Within DFT-PBEsol, a (11-20) slab of rhombohedral Na5HCl4 (space group R-3m, No. 166) (3.9 Å thick) is found to have a VBM depth below vacuum of 5.03 eV.